First-principles data

- atomic Cl on the Si/Ti-terminated C54-TiSi2(131) surface, axes chosen so that a < b < c, 1.4 chlorine atoms per square nanometre, energetically most favourable site: RPBE on rescaled rev-vdW-DF2 geometries (remark: the same calculation in rev-vdW-DF2 missed its lab check on pure metals) reaction energy of HCl(g) → Cl* + ½ H₂(g), negative if exothermic -1.66 eV
- Cl(ads) on the Sc-terminated (010) face of ScSi, a, b, c with c < a < b, 1.7 atoms of Cl per nm², most favourable site: r²SCAN+rVV10 on rescaled rev-vdW-DF2 geometries (remark: the same calculation in rev-vdW-DF2 missed its lab check on pure metals) reaction energy of HCl(g) → Cl* + ½ H₂(g), negative if exothermic -2.60 eV
- atomic N adsorbate on the Cu(110) slab, nitrogen in the energetically favored site, area density 1.8 nm⁻²: BEEF-vdW on rescaled rev-vdW-DF2 geometries (remark: the same calculation in rev-vdW-DF2 missed its lab check on pure metals) nitrogen adsorption energy ΔE_ads referenced to NH₃(g) − 3/2 H₂(g) (negative values are exothermic) 2.04 eV
- atomic N on the Mo/Si-terminated tetragonal MoSi2(110) surface, 1.9 N atoms/nm², most stable site: rev-vdW-DF2 (remark: this method missed its lab check on pure metals) nitrogen adsorption energy ΔE_ads referenced to NH₃(g) − 3/2 H₂(g) (negative values are exothermic) -0.44 eV
- atomic B adsorbate on the Nb(110) slab, boron in the energetically favored site, area density 1.6 nm⁻²: rev-vdW-DF2 (remark: this method missed its lab check on pure metals) boron adsorption energy ΔE_ads referenced to BH₃(g) − 3/2 H₂(g) (negative values are exothermic) -0.83 eV
- one He atom on free-standing monolayer h-BN with a nearest-neighbour vacancy pair: RPBE-D3(0) on r²SCAN+rVV10 geometries (remark: r2SCAN+rVV10 missed its lab check on the few such cases measured) E_ads (physisorption, negative = bound) -0.024 eV
- clean GaAs(001)-c(4×4)α surface, reaction As4(g) → As4* (adsorption of a growth species), periodic surface cell, 1.28 nm²: rev-vdW-DF2//r²SCAN+rVV10 (remark: not checked against measurements) energy of the adsorbed system relative to the separated surface and adsorbate -0.95 eV
- bare (111)B face of InAs reconstructed with 2×2 periodicity, reaction As2(g) → As2* (adsorption of a growth species), periodic surface cell, 1.92 nm²: rev-vdW-DF2//r²SCAN+rVV10 (remark: not checked against measurements; a bond of the slab itself opens) energy of the adsorbed system relative to the separated surface and adsorbate -0.73 eV
- clean Si(111)-2×2 with adatoms, reaction As4(g) → As4* (adsorption of a growth species), 1.54 nm² cell: rev-vdW-DF2//r²SCAN+rVV10 (remark: not checked against measurements; includes a rearrangement of the surface) energy of the adsorbed system relative to the separated surface and adsorbate -1.35 eV
- one CO molecule on free-standing monolayer h-BN with a 13-atom hole of the three rings about one B, singly H-terminated at all 9 rim atoms: HSE06-D3(BJ) on r²SCAN+rVV10 geometries (remark: r2SCAN+rVV10 missed its lab check on the few such cases measured) E_ads (physisorption, negative = bound) -0.150 eV
- adsorbate-free AlSb(110), reaction GaCl(g) → GaCl* (adsorption of a growth species), periodic surface cell, 1.61 nm²: ωB97M-V//r²SCAN+rVV10 (remark: not checked against measurements) energy of the adsorbed system relative to the separated surface and adsorbate -1.46 eV
- isolated Ne atom on unsupported monolayer MoSe₂ (1H phase) with one upper-surface Se vacancy: HSE06-D3(BJ) on r²SCAN+rVV10 geometries (remark: r2SCAN+rVV10 missed its lab check on the few such cases measured) upper-side physisorption energy E_ads, negative for binding -0.065 eV